Simulation summary

When Sc4Sb2BiP (P-3m1) is calculated with r2SCAN meta-GGA, the D_calc is 5.691 g/cc, the average nearest-neighbour interatomic distance is 2.856 angstrom, the unit-cell parameter a is 4.052 angstrom, the c-axis lattice parameter is 13.61 angstrom and the avg. NN distance at the Bi site (6 neighbors) is 2.967 angstrom. We ran r²SCAN+SOC on MgCdTe2 (P-4m2) and found that its calculated min. direct gap is 1.733 eV.